GdCuO2 (space group R-3m) / harmonic phonons (r²SCAN+U, with PBEsol's Born charges) / softest zone-centre optic mode frequency (r²SCAN+U, negative when imaginary): 112 cm^-1 / highest zone-centre mode frequency from r²SCAN+U, neglecting LO–TO splitting: 659 cm^-1 / lowest phonon frequency at cell-doubling wave vectors (r2SCAN+U, negative if imaginary): 26 cm^-1 / frequency of the most unstable phonon mode from r²SCAN+U (negative, or 0 if all modes are stable): 0 cm^-1 / phonon ω_max (r2SCAN+U): 718 cm^-1 / ⟨ωph⟩ (r2SCAN+U): 283 cm^-1
MgNi4O8 (space group #166) / harmonic phonons (r²SCAN+U, with PBEsol+U's Born charges) / softest zone-centre optic mode frequency (r²SCAN+U, negative when imaginary): 182 cm^-1 / highest zone-centre mode frequency from r²SCAN+U, neglecting LO–TO splitting: 661 cm^-1 / lowest phonon frequency at cell-doubling wave vectors (r2SCAN+U, negative if imaginary): 67 cm^-1 / frequency of the most unstable phonon mode from r²SCAN+U (negative, or 0 if all modes are stable): 0 cm^-1 / phonon ω_max (r2SCAN+U): 683 cm^-1 / ⟨ωph⟩ (r2SCAN+U): 442 cm^-1
SnVO4 (space group #65) / harmonic phonons (r²SCAN+U, with PBEsol+U's Born charges) / softest zone-centre optic mode frequency (r²SCAN+U, negative when imaginary): 108 cm^-1 / highest zone-centre mode frequency from r²SCAN+U, neglecting LO–TO splitting: 789 cm^-1 / lowest phonon frequency at cell-doubling wave vectors (r2SCAN+U, negative if imaginary): 78 cm^-1 / frequency of the most unstable phonon mode from r²SCAN+U (negative, or 0 if all modes are stable): 0 cm^-1 / phonon ω_max (r2SCAN+U): 809 cm^-1 / ⟨ωph⟩ (r2SCAN+U): 393 cm^-1
Mn3Fe2Ge3O12 (space group #230) / harmonic phonons (r²SCAN+U, with PBEsol+U's Born charges) / softest zone-centre optic mode frequency (r²SCAN+U, negative when imaginary): 65 cm^-1 / ⟨ωph⟩ (r2SCAN+U): 359 cm^-1 / zero-point energy (r2SCAN+U): 66.8 meV atom⁻¹ / phonon ω_max (r2SCAN+U): 835 cm^-1 / 1D u_rms(O) at 0 K (r2SCAN+U): 0.0576 Å / average force constant of oxygen (r²SCAN+U): 232 N/m
ZnNi9O10 (space group #2) / harmonic phonons (r²SCAN+U, with PBEsol+U's Born charges) / softest zone-centre optic mode frequency (r²SCAN+U, negative when imaginary): 154 cm^-1 / ⟨ωph⟩ (r2SCAN+U): 319 cm^-1 / zero-point energy (r2SCAN+U): 59.4 meV atom⁻¹ / phonon ω_max (r2SCAN+U): 573 cm^-1 / CV/V (r2SCAN+U, harmonic, T = 298 K): 3.648 MJ/(m³·K)
AgUF6 (space group P42/m), element: F / harmonic phonons (r²SCAN+U, with PBEsol+U's Born charges) / softest zone-centre optic mode frequency (r²SCAN+U, negative when imaginary): 52 cm^-1 / highest zone-centre mode frequency from r²SCAN+U, neglecting LO–TO splitting: 562 cm^-1 / lowest phonon frequency at cell-doubling wave vectors (r2SCAN+U, negative if imaginary): 16 cm^-1 / frequency of the most unstable phonon mode from r²SCAN+U (negative, or 0 if all modes are stable): 0 cm^-1 / phonon ω_max (r2SCAN+U): 562 cm^-1 / ⟨ωph⟩ (r2SCAN+U): 226 cm^-1
SrV3O7 (space group #59) / harmonic phonons (r²SCAN+U, with PBEsol+U's Born charges) / softest zone-centre optic mode frequency (r²SCAN+U, negative when imaginary): 77 cm^-1 / highest zone-centre mode frequency from r²SCAN+U, neglecting LO–TO splitting: 1018 cm^-1 / lowest phonon frequency at cell-doubling wave vectors (r2SCAN+U, negative if imaginary): -24 cm^-1 / frequency of the most unstable phonon mode from r²SCAN+U (negative, or 0 if all modes are stable): -24 cm^-1 / phonon ω_max (r2SCAN+U): 1058 cm^-1
Mg3Fe2O7 (space group #36), element: Mg / harmonic phonons (r²SCAN+U, with PBEsol+U's Born charges) / softest zone-centre optic mode frequency (r²SCAN+U, negative when imaginary): 96 cm^-1 / highest zone-centre mode frequency from r²SCAN+U, neglecting LO–TO splitting: 657 cm^-1 / lowest phonon frequency at cell-doubling wave vectors (r2SCAN+U, negative if imaginary): 71 cm^-1 / frequency of the most unstable phonon mode from r²SCAN+U (negative, or 0 if all modes are stable): 0 cm^-1 / phonon ω_max (r2SCAN+U): 702 cm^-1 / ⟨ωph⟩ (r2SCAN+U): 374 cm^-1